Computed values

| Compound | System | Theory | Remark | ¹⁷O quadrupole coupling constant (C_Q) [MHz] | EFG tensor asymmetry |
|---|---|---|---|---|---|
| a-InGaZnO4 | O atom (of a hydroxyl; neighbours Ga at 2.11 Å (which has 5 O), Zn at 2.11 Å (6 O), In at 2.19 Å (5 O); H at 0.969 Å; 0.97 Å from the defect) at interstitial H (charge +1; as a hydroxyl; nearest metals Ga at 2.6 Å, In at 2.6 Å, Zn at 2.6 Å, Zn at 2.9 Å and Ga at 3.2 Å) | r²SCAN | such values missed their lab check; a learned potential made the glass; includes a lasting rearrangement of the glass | -5.74 | 0.51 |